Simulation summary

Calculations on a surface O atom (bonded to 3 Zr, and to Zn of the adsorbate; 1.9 Å below the adsorbate-free surface's top heavy atom) beside the adsorbed product of the step O-H* + ZnEt2 → O-ZnEt* + C2H6 on hydroxylated m-ZrO₂(-111) surface with terminal OH, bridging OH and H₂O coverages of 2.3, 2.3 and 2.3 nm⁻² (at a coverage of 0.75/nm²) with PBEsol ΔSCF on r²SCAN+rVV10 geometries (remark: its lab check passed, but had no case like this; the product may have lower forms) yield an O 1s core-level binding energy (CLBE, from the surface's pre-adsorption vacuum level, aligned to one measured peak) of 534.53 eV and a ΔBE(O 1s) vs. the substrate peak of -0.12 eV.
With PBEsol ΔSCF on r²SCAN+rVV10 geometries, we obtain for a surface O atom (bonded to Zn, and to C of the adsorbate; accepting an H bond from O; 0.7 Å above the adsorbate-free surface's top heavy atom) beside reacted HCOOH (split into OH (on Zn) and CHO (on O and Zn)) on hydroxylated wurtzite ZnO(0001) (5.6 bridging OH/nm²) (at a coverage of 0.92/nm²) (remark: the slab has an unscreened polarization field; the slab's own field lowers the top's lines by roughly 0.2 eV against the substrate's; other products may be lower) an O 1s core-level binding energy (CLBE, from the surface's pre-adsorption vacuum level, aligned to one measured peak) of 535.74 eV and a ΔBE(O 1s) vs. the substrate peak of 2.21 eV.
Calculations on an O atom (bonded to C; O-C 1.14 Å; one of 2 alike) of intact adsorbed Cr(CO)6 on hydroxylated monoclinic HfO₂ (-111) facet with 2.3 terminal OH and 2.3 μ-OH groups per nm² (at a coverage of 0.76/nm²) with r²SCAN ΔSCF on r²SCAN+rVV10 geometries (remark: its lab check passed, but had no case like this; a bond of the surface opens; less sure, as electrons probably drifted into a level that the hole pulls down) yield an O 1s core-level binding energy (CLBE, from the surface's pre-adsorption vacuum level, aligned to one measured peak) of 538.48 eV, a ΔBE(O 1s) vs. the substrate peak of 3.27 eV and a final-state contribution to the O 1s core-level shift relative to the substrate peak of 0.83 eV.
Calculations on a surface O atom (bonded to 3 Al, and to Si of the adsorbate; level with the adsorbate-free surface's top heavy atom; one of 3 alike) beside reacted SiCl2 (split into Si (on O) and 2 × Cl (on Al)) on clean α-Al₂O₃(0001) (at a coverage of 0.73/nm²) with r²SCAN ΔSCF on r²SCAN+rVV10 geometries (remark: its lab check passed, but had no case like this; other products may be lower) yield an O 1s core-level binding energy (CLBE, from the surface's pre-adsorption vacuum level, aligned to one measured peak) of 536.31 eV, a ΔBE(O 1s) vs. the substrate peak of 0.97 eV, an O 1s core-level shift excluding final-state screening, relative to the same line of the substrate of 1.01 eV and a final-state contribution to the O 1s core-level shift relative to the substrate peak of -0.04 eV.
Calculations on an O atom (in C5H5MgO3; bonded to 2 O) of the adsorbed product of the step O-Mg(C5H5)* + O3 → O-Mg(C5H5O3)* (earlier: MgCp2 binds at O-H and loses Cp as CpH) on α-cristobalite SiO2(101) with 4.9 single silanols per nm² (coverage 0.61 per nm²) with HSE06 ΔSCF on r²SCAN+rVV10 geometries (remark: its lab check passed, but had no case like this; the product may have lower forms; less sure, as electrons probably drifted into a level that the hole pulls down) yield an O 1s core-level binding energy (CLBE, from the surface's pre-adsorption vacuum level, aligned to one measured peak) of 539.64 eV and a ΔBE(O 1s) vs. the substrate peak of 1.69 eV.
Calculations on an O atom (in C4H13HfN2O; bonded to H and Hf; accepting an H bond from O) of the adsorbed product of the step O-Hf(NMe2)3* + H2O → O-Hf(NMe2)2(OH)* + HNMe2 (earlier: Hf(NMe2)4 binds at O-H and loses NMe2 as HNMe2) on hydroxylated (0001) surface of hexagonal La₂O₃ with 10.0 OH groups per nm² (at a coverage of 0.83/nm²) with HSE06 ΔSCF on r²SCAN+rVV10 geometries (remark: its lab check passed, but had no case like this; one of several forms of this termination; the surface is metastable, as it has a lower form; the product may have lower forms; a little less sure, as it converged slowly) yield an O 1s core-level binding energy (CLBE, from the surface's pre-adsorption vacuum level, aligned to one measured peak) of 534.32 eV.
With RPBE ΔSCF on r²SCAN+rVV10 geometries, we obtain for an O atom (bonded to 3 Al of the surface) of reacted Mo(CO)6 (split into C6MoO5 (on Al) and O (on Al)) on bare Al(111) (coverage 0.91 per nm²) (remark: its lab check passed, but had no case like this; other products may be lower) an O 1s binding energy (referenced to the Fermi level, calibrated to one measured line) of 530.81 eV.
With r²SCAN ΔSCF on r²SCAN+rVV10 geometries, we obtain for a surface O atom (bonded to H and 2 Ti; 1.4 Å below the adsorbate-free surface's top heavy atom) beside intact adsorbed Hf(NMe2)4 on hydroxylated anatase TiO₂(001) surface (4.7 terminal OH/nm²) (at a coverage of 0.78/nm²) (remark: its lab check passed, but had no case like this; the real surface's full reconstruction is left out; at best metastable, as a reacted form is lower) an O 1s core-level binding energy (CLBE, from the surface's pre-adsorption vacuum level, aligned to one measured peak) of 536.57 eV, a ΔBE(O 1s) vs. the substrate peak of 0.91 eV, an O 1s core-level shift excluding final-state screening, relative to the same line of the substrate of -0.11 eV and a final-state contribution to the O 1s core-level shift relative to the substrate peak of 1.02 eV.
With r²SCAN ΔSCF on r²SCAN+rVV10 geometries, we obtain for an O atom (in HOZn; bonded to H and Zn, and to Ga of the surface; accepting an H bond from O) of the adsorbed product of the step O-ZnEt* + H2O → O-Zn(OH)* + C2H6 (earlier: ZnEt2 binds at O-H and loses Et as C2H6) on hydroxylated β-Ga2O3(010), with 5.8 terminal OH and 5.8 bridging OH per nm² (coverage 0.73 per nm²) (remark: its lab check passed, but had no case like this; the product may have lower forms) an O 1s core-level binding energy (CLBE, from the surface's pre-adsorption vacuum level, aligned to one measured peak) of 537.35 eV, a ΔBE(O 1s) vs. the substrate peak of 1.61 eV, an O 1s core-level shift excluding final-state screening, relative to the same line of the substrate of 0.67 eV and a final-state contribution to the O 1s core-level shift relative to the substrate peak of 0.94 eV.
With PBEsol ΔSCF on r²SCAN geometries, we obtain for an O atom (bonded to 4 Hf at 2.12 to 2.29 Å; 4.0 Å from the defect's centre; 4.1 Å into the monoclinic HfO2(010) from the electrode's outer plane) at N on O's site (1.5 Å outside the electrode's outer plane) in a stack of m-HfO₂(010) between W(110) electrodes (remark: atoms' shifts narrowly missed their lab check; one small model of the interface; atoms move off their sites; the oxide's binding energies are probably too high) an O 1s BE (vs. EF, calibrated to one measured line) of 531.52 eV.
Calculations on an O atom (bonded to C and Al, and to Ga of the surface) of intact adsorbed AlMe2(OiPr) on bare GaAs(110) (coverage 0.74 per nm²) with r²SCAN ΔSCF on r²SCAN+rVV10 geometries (remark: its lab check passed, but had no case like this) yield an O 1s core-level binding energy (CLBE, from the surface's pre-adsorption vacuum level, aligned to one measured peak) of 536.60 eV.
With r²SCAN ΔSCF on r²SCAN+rVV10 geometries, we obtain for a surface O atom (bonded to 2 H and Al; donating an H bond to Cl, donating an H bond to O; level with the adsorbate-free surface's top heavy atom) beside intact adsorbed ZrCl4 on OH/H₂O-terminated AlN(0001) (3:1, one adsorbate on each top Al atom) (at a coverage of 1.00/nm²) (remark: its lab check passed, but had no case like this; the slab has an unscreened polarization field; the surface is metastable, as it has a lower form; partly dissociated, with a bond stretched by over 18%; the slab's own field lowers the top's lines by roughly 0.55 eV against the substrate's; a bond of the surface opens) an O 1s core-level binding energy (CLBE, from the surface's pre-adsorption vacuum level, aligned to one measured peak) of 538.10 eV.
Calculations on an O atom (bonded to H and C, and to Pt of the surface) of intact adsorbed EtOH on clean Pt(111) (at a coverage of 0.94/nm²) with r²SCAN ΔSCF on r²SCAN+rVV10 geometries yield an O 1s binding energy (referenced to the Fermi level, calibrated to one measured line) of 532.23 eV.
With PBEsol ΔSCF on r²SCAN+rVV10 geometries, we obtain for an O atom (in CO; bonded to C; one of 2 alike) of the adsorbed product of the step Co(C5H5)(CO)* → Co(C5H5)* + CO* (earlier: CoCp(CO)2 dissociates at its bond to CO) on clean Cu(111) (at a coverage of 1.14/nm²) (remark: its lab check passed, but had no case like this; may be in another magnetic state; the product may have lower forms) an O 1s binding energy (referenced to the Fermi level, calibrated to one measured line) of 531.44 eV.